* sapphire (aluminium oxide), Cl at the O position complexed with C at the O position, ground-state configuration in each charge state: DD-r2SCAN (remark: not checked against measurements) relaxation volume of the defect with charge 0 17.3 Å³
* monoclinic ZrO2 [P21/c], Ca on Zr's site next to Nb on Zr's site, in its lowest form at each charge: HSE06 (remark: the pair may not be bound; not checked against measurements) ΔV_rel (q = -3, E_F = E_V) 9.1 Å³, Ω_rel for q = -3 with E_F at the conduction-band minimum 10.8 Å³
* m-hafnium dioxide, Li at an interstitial site complexed with In at the Hf position, ground-state configuration in each charge state: HSE06 (remark: not checked against measurements) relaxation volume of the defect with charge 0 5.1 Å³, strain derivative of the formation energy in charge state 0 under tensile biaxial strain in the (001) plane -77 meV/%, dE_f/dε (uniaxial stress ∥ [100], tensile ε > 0, q = 0) -52 meV/%